At the LDA level, YScN₂ (P4/mmm, no. 123) shows a V/N of 13 A^3/atom.
At the PBEsol level, Mg₂Pb₃S₄Se (Imm2, no. 44) (+1.5% shear deformation between [001] and [100]) shows an average nearest-neighbor distance ⟨d_NN⟩ of 2.722 Å, a smallest first-neighbour distance of sulfur of 2.561 Å and a distance from sulfur to the furthest atom in its first coordination sphere of 2.906 Å.
At the MACE-MPA-0+D3(BJ) (machine-learned potential) level, Hf₃SiO₈ (P4̄3m, no. 215) shows a formation energy of -3.6 eV/atom.
At the LDA level, CsCl-type RuSi (Pm3̄m, no. 221) shows a bulk modulus K of 288 GPa.
At the PBEsol level, Zr₄Al₃C₆ (P6₃/mmc, no. 194) (-3% [0001] uniaxial strain) shows a V/N of 12 A^3/atom.
According to PBEsol, InGa₂Sb₃As₂P₄ (P1, no. 1) (same cell size and shape as InGa₂Al₃As₂P₄) has a density of states N(E) averaged over approximately E_F ± 0.4 eV of 0.382 states/eV per atom.
At the HSE06@PBE level, Rb4CdAsP (R3m) shows a computed bandgap of 1.1 eV.
At the r²SCAN+D3(BJ) level, InSb3Te6 (Cm) (+3.6% shear strain between [001] and [010]) shows an average nearest-neighbor distance ⟨d_NN⟩ of 2.968 Å, a smallest first-neighbour distance of antimony of 2.914 Å and a distance from antimony to the furthest atom in its first coordination sphere of 3.221 Å.
According to Stillinger-Weber (force field), ordered CdS₀.₇₅Se₀.₂₅ (Cm, no. 8) (under 6 GPa pressure) has a V/N of 23 A^3/atom.
According to PBEsol, AgNiPdSn (P3m1, no. 156) has a Fermi-surface average of v_F of 3.621 10⁵ m/s.
According to Stillinger-Weber (force field), wurtzite GaN (P63mc) (+1% uniaxial strain along [11-20], other dimensions held) has a ΔE vs. the undeformed cell of 1.260 meV atom⁻¹ and a σ (uniaxial, tension positive) of 3.538 GPa.
According to PBEsol, MnZnS₂ (Cm, no. 8) (-0.75% biaxial strain parallel to (001)) has an a-axis lattice constant of 6.433 Å, a b-axis lattice constant of 3.784 Å, a lattice constant c of 6.369 Å, a ρ of 3.952 g/cm³, an average nearest-neighbor distance ⟨d_NN⟩ of 2.301 Å and a smallest first-neighbour distance of manganese of 2.293 Å.